Simulation summary

With PBE0-D3(BJ) on r²SCAN+rVV10 geometries, we obtain for the reaction Sn-O + H2O → Sn-OH + H-O of one molecule with one Sn-O bond in vitreous SnO₂ (at one 1.93 Å bond picked for a low transition state, with the attacked Sn bonded to 5 O, and the leaving O to 2 Sn at an angle of 128° to the bond) (remark: the same calculation in r2SCAN+rVV10 missed its lab check on reaction energies; a learned potential made the glass; other bonds change too; the search is unsure in glasses with a metal; the attacked bond doesn't fully break) a ΔE_r with respect to the isolated gas molecule and the empty glass host (exothermic if < 0) of -1.46 eV. With r²SCAN+rVV10//rev-vdW-DF2, we obtain for the reaction Mo(N(CH3)2)4(NH2)* + H* → Mo(N(CH3)2)3(NH2)* + HN(CH3)2* on Mo/N-terminated β-Mo2N(001) (remark: this method puts whole depositions too far uphill; may include the slab's own magnetism) a Δ_rE for separately adsorbed species of -0.52 eV. With RPBE//r²SCAN+rVV10, we obtain for the reaction GeH3* → GeH2* + H* (decomposition of an adsorbed fragment; the group's H moves to a surface Si atom that is three or more bonds from its site, and its Ge atom bonds to a surface Si atom that is bonded to its site) at the two atoms of one dimer (Si-GeH3 and Si-H) on otherwise clean Si(001)-2x1 strained in plane by −1.5% (2.29 nm² cell) (remark: not checked against measurements) a reaction energy to the product at the most stable site found of -0.86 eV. Calculations on MoO₂Br* → MoO₂* + Br* on the Si-terminated Mo₅Si₃(110) surface with RPBE//rev-vdW-DF2 (remark: this method puts whole depositions too far uphill) yield a Δ_rE for separately adsorbed species of -0.24 eV. Calculations on the etch step (*N)2Si(OH)2 + H2O(g) + H2O(g) → (*N)Si(OH)3 + *NH + H2O(g) (H2O breaking the Si-N back bond, with a second H2O as the proton's relay; once the site has reacted with 1 H2O) on amorphous Si₃N₄ substrate covered with NH₂ at 4.3 per nm² and NH at 4.3 per nm² (at the Si that starts bonded to O at 1.63, O at 1.66, N at 1.75 and N at 1.79 Å, whose 1.75 Å bond breaks, 1.16 nm² cell) with r²SCAN+rVV10 (remark: not checked against measurements; its edge-sharing tetrahedra may be unusually reactive; one patch of a glass that a learned potential made; one site of one small amorphous model; the surface is metastable, as it has a lower form) yield an energy of the separated products relative to the separated reactants of 0.40 eV and a reaction energy from separated reactants to adsorbed products of 0.03 eV. Calculations on the reaction Zn(C2H5)2(g) → ZnC2H5* + C2H5* (dissociative adsorption; ZnC2H5 goes to the N atom and C2H5 to the Ga atom) at two top atoms that face each other across a trough (bare Ga and bare N) on adsorbate-free GaN(101̄0) (1.32 nm² cell) with rev-vdW-DF2//r²SCAN+rVV10 (remark: not checked against measurements) yield a product energy referenced to the separated reactants of -1.89 eV. With r²SCAN+rVV10//rev-vdW-DF2, we obtain for the reaction SiH3N(CH3)2* → N(CH3)2* + SiH3* on Si-terminated C54-TiSi2(111) precovered with 8.8 Si per nm² (1.36 nm² cell) (remark: not checked against measurements) a Δ_rE for separately adsorbed species of -0.28 eV. With RPBE//rev-vdW-DF2, we obtain for the reaction dmap* → CH3N(CH2)CH2CH(CH3)O* + H* on Al/Cu-terminated θ-CuAl2(101) (dmap: 1-dimethylamino-2-propoxide) (remark: not checked against measurements; the surface itself rearranges) a Δ_rE for separately adsorbed species of 0.57 eV. Calculations on the reaction O-H* + O-SiH2(NEt2)* → (O)2SiH2* + HNEt2 (later ligand exchange; following O-H* + SiH2(NEt2)2 → O-SiH2(NEt2)* + HNEt2; the grafted Si is bonded to one O of the surface) on OH-terminated α-cristobalite SiO₂(101) with 4.9 OH nm⁻² as single silanols (1.63 nm² cell) with HSE06-D3(BJ)//r²SCAN+rVV10 (remark: not checked against measurements) yield an E(separated products) − E(initial state) of 0.28 eV, an energy change to the adsorbed products, before desorption of -0.01 eV and a ΔE for desorption of the volatile product of 0.29 eV. Calculations on CH₃OH(a) → CH₃(a) + OH(a) on Ir(211) precovered with 9.1 × 10¹⁴ CO/cm² (1.09 nm² cell) with RPBE//rev-vdW-DF2 (remark: not checked against measurements) yield a Δ_rE for separately adsorbed species of 0.67 eV. With HSE06-D3(BJ)//r²SCAN+rVV10 with a ωB97M-V cluster correction, we obtain for the etch step (*Ge)(*GeH)2GeH + F(g) → (*Ge)(*GeH)2Ge• + HF(g) (F• taking H) on Ge(110) with one H bonded to every outermost Ge atom (1.36 nm² cell) (remark: not checked against measurements) a net reaction energy including product desorption, relative to the separated reactants of -2.79 eV, a reaction energy from the separated reactants to the adsorbed products, before desorption of -2.93 eV and a desorption energy of the gaseous reaction product of 0.14 eV. Calculations on the reaction Ru(Me-amd)2(CO)2* → Ru(Me-amd)(CO)2* + Me-amd* on Ru(10-15) precovered with 23.6 B per nm² (1.69 nm² cell, Me-amd: N,N'-dimethylacetamidinate) with r²SCAN+rVV10//rev-vdW-DF2 (remark: this method puts whole depositions too far uphill; the search may have missed a lower arrangement of the layer) yield a Δ_rE for separately adsorbed species of -4.43 eV. Calculations on surface AlH(CH₃)₂ splitting into AlH(CH₃) and CH₃, all adsorbed, on Al/Co-terminated CoAl(110) precovered with 3.3 CH₂CHCH₂ per nm² (0.91 nm² cell) with RPBE//rev-vdW-DF2 (remark: this method puts whole depositions too far uphill) yield a Δ_rE for separately adsorbed species of -0.77 eV. With rev-vdW-DF2, we obtain for the reaction Ni(tmeda)Cl* → Ni(tmeda)* + Cl* on Al-terminated NiAl(100) (tmeda: tetramethylethylenediamine) (remark: this method puts whole depositions too far uphill) a Δ_rE for separately adsorbed species of -0.10 eV. Calculations on the reaction In-O + HCl → In-Cl + H-O of one molecule with one In-O bond in vitreous In₂O₃ (at one 2.21 Å bond picked for a low transition state, with the attacked In bonded to 5 O, and the leaving O to 4 In at angles of 91°, 97° and 155° to the bond) with r²SCAN on r²SCAN+rVV10 geometries (remark: the same calculation in r2SCAN+rVV10 missed its lab check on reaction energies; a learned potential made the glass; other bonds change too; the search is unsure in glasses with a metal; the molecule falls apart with no barrier; includes a lasting rearrangement of the glass) yield a ΔE_r with respect to the isolated gas molecule and the empty glass host (exothermic if < 0) of 0.23 eV. With PBE0-D3(BJ) on r²SCAN+rVV10 geometries, we obtain for the reaction Si-N + H2S → Si-SH + H-N of one molecule with one Si-N bond in vitreous Si₂N₂O (at one 1.69 Å bond picked as typical, with the attacked Si bonded to 3 N and 1 O, and the leaving N to 3 Si at angles of 121° and 139° to the bond) (remark: the same calculation in r2SCAN+rVV10 missed its lab check on reaction energies; a learned potential made the glass; other bonds change too; the attacked bond doesn't fully break) a ΔE_r with respect to the isolated gas molecule and the empty glass host (exothermic if < 0) of 1.54 eV.